DFT results

Task: estimate the ωB97M-V/SMD//B3LYP-D4 result for the first intermediate in the aqueous cleavage of the Si-Si bond of Si(SiH3)2(OH)-SiH3 (a cluster model of silicon) by OH⁻ (2 further explicit waters, etchant at 1 mol/L, associative path; at this point: adduct).
Answer: WBI of the Si–Si bond to the leaving group 0.48, intrinsic atomic orbital (IAO) charge on the Si center 0.88 e and IAO charge q(Si) of the leaving atom -0.05 e

Q: What does r2SCAN+rVV10 give for the band of the bend of NH bonded to Al and Hf (mixed with the antisymmetric Al-N stretch of NH bonded to three Al; the lower in wavenumber of 2 such; one mode per cell) at the reacting site before the step N-H* + N-Hf(NH2)3* → (N)2Hf(NH2)2* + NH3 (earlier: HfCl4 binds at N-H and loses Cl as HCl, then NH3 replaces the grafted group's Cl with NH2, releasing HCl (three times)) on AlN(10-10), with one NH2 on each top Al and one H on each top N (0.9 nm² cell) (remark: less sure, as it couples to atoms that were held)?
A: The contrib. of named motion to band is 30 %.